DFT results

Compound; Space group; Case; expt.; Functional; Remark; Result
BiBa3As4; Immm; ε_[001] = +1.5%, uniaxial; -; PBEsol; -; "energy relative to the unstrained cell 0.937 meV/atom; uniaxial stress, positive in tension 0.661 GPa"
PtNa2S2; Immm; ε_[010] = -0.8%, uniaxial; -; r2SCAN; doubtful; mean electron effective mass 0.42 m_e
AuAgRb2Cl5F; Fmm2; -; -; PBEsol; -; hole mass (harmonic mean over directions) 0.400 m_e
NbTe; P63/mmc; -; -; r2SCAN; -; calculated band gap 0.0 eV
Cu2Ni3Co; P3m1; ε_[11-20] = -1.2%, uniaxial; -; PBEsol; -; "density of states within about 0.2 eV of the Fermi level 0.970 states/eV per atom; spin polarisation near the Fermi level -61.85 %; largest spin moment on one atom 1.660 μB; energy relative to the unstrained cell 1.331 meV/atom; uniaxial stress, positive in tension -3.379 GPa"
RbNa2P; Pmmn; -; -; SCAN+rVV10; -; volume 29 Å³/atom
ZnMgS2; Pmc21; ε_[010] = -1.2%, uniaxial; -; MS2; -; mean electron effective mass 0.24 m_e
AgRaSF; P4/nmm; -; -; PET-MAD-S 1.6 (machine-learned potential); -; lowest optical phonon at the zone centre (negative if imaginary) 40.01 cm⁻¹
Pd4TiHf; Pmma; -; -; PET-OMat-S (machine-learned potential); doubtful: it relaxed to a cell whose proportions differ from the given one's by over 8%; "shear modulus (Hill average) 37.51 GPa; Young's modulus (Hill average) 104.2 GPa; highest zone-centre vibration of the computed cell 250.6 cm⁻¹; energy relative to the Cmmm order -3.675 meV/atom; Poisson's ratio (Hill average) 0.389; longitudinal speed of sound in a polycrystal 4.330 km/s"
Cd2ZnBe2SSe4; Cc; P1 configuration, 58% heteroatomic pairs; -; PET-MAD-S 1.6 (machine-learned potential); -; formation energy -0.8 eV/atom
CdCu2GeTe4; I-42m; ε_[001] = -1%, uniaxial; "unstrained CdCu2GeTe4 (stannite, I-42m): density = 6.12 g/cm³ (300 K, X-ray); unstrained CdCu2GeTe4 (tetragonal, I-42m): a = 6.114 Å (XRD)"; r2SCAN; -; "lattice constant a 6.207 Å; lattice constant c 11.88 Å; density 5.971 g/cm³; mean distance to the nearest neighbour 2.612 Å; shortest distance from Cd to its first shell of neighbours 2.842 Å; longest distance from Cd to its first shell of neighbours 2.842 Å"
Cu3KRb2P2; R-3m; -; -; PBEsol; -; formation energy -0.3 eV/atom
Cd3Ru2Y; P6/mmm; -; -; HSE06; -; formation energy 0.1 eV/atom
Cu3Ag2Co2; I4mm; -; -; PET-OMat-S (machine-learned potential); -; lowest optical phonon at the zone centre (negative if imaginary) 62.15 cm⁻¹
Ta2SrAs2O11; Cm; -; -; PBEsol; doubtful; hole mass (harmonic mean over directions) 2.155 m_e
RuVLiSi; F-43m; -; -; PBEsol+DMFT; -; "largest lasting moment of a d shell in the paramagnet 0.062 μB; largest instantaneous moment of a d shell 1.829 μB"
Al2ScInN4; I-4m2; -; -; PBEsol; -; volume 10 Å³/atom
TiVSi4; F222; (001)-plane biaxial strain: +3%; -; r2SCAN; -; volume 14 Å³/atom
Zr2V2Se7Te; Pm; -; -; r2SCAN+D3(BJ); -; volume 23 Å³/atom
Co9WTa2; R3m; -; -; EAM (force field); -; lowest optical phonon at the zone centre (negative if imaginary) 65.88 cm⁻¹
TiCl2; Fmm2; -0.5% biaxial strain in the (010) plane; -; PBEsol+DMFT; -; "largest lasting moment of a d shell in the paramagnet 0.000 μB; largest instantaneous moment of a d shell 1.545 μB"
PbCoZrLi; F-43m; -; -; BEEF-vdW; -; calculated band gap 0.9 eV
C18H18Cl2N2O2; P-1; -3% (010) biaxial strain, out-of-plane dimension fixed; -; rVV10; doubtful; hole mass (harmonic mean over directions) 2.963 m_e
CsScTe2O8; P-3m1; -; -; PBEsol0; -; calculated smallest direct gap 5.537 eV
MoCrSrO6; Cm; -; -; MACE-MPA-0 (machine-learned potential); -; bulk modulus 33 GPa
BiPtMgLi; F-43m; -; -; HSE06; -; formation energy -0.6 eV/atom
Sr5Cd; P4/mmm; -; -; SevenNet-0 (machine-learned potential); -; lowest optical phonon at the zone centre (negative if imaginary) 28.64 cm⁻¹
Ga2AgIr4Fe; P4/mmm; -; -; PBEsol+DMFT; -; "largest lasting moment of a d shell in the paramagnet 2.827 μB; largest instantaneous moment of a d shell 2.993 μB"
NiFe2W; P4/mmm; (001)-plane biaxial strain: +0.8%; -; r2SCAN; -; calculated band gap 0.0 eV
tetragonal Mo2B; I4/mcm; (001)-plane biaxial strain: +1%; "unstrained Mo2B (CuAl2 type (C16), I4/mcm): a = 5.54, c = 4.74 Å; unstrained Mo2B (tetragonal, I4/mcm): density = 9.2 g/cm³ (298 K)"; r2SCAN; -; "lattice constant a 5.602 Å; lattice constant c 4.713 Å; density 9.105 g/cm³; mean distance to the nearest neighbour 2.379 Å; shortest distance from Mo to its first shell of neighbours 2.391 Å; longest distance from Mo to its first shell of neighbours 3.027 Å"
GaHgZnV; I4/mmm; -; -; HISS; -; density of states within about 0.4 eV of the Fermi level 0.238 states/eV per atom
Ca3BaS4; Cmmm; ordered, space group Imma; -; PBEsol; -; formation energy -2.1 eV/atom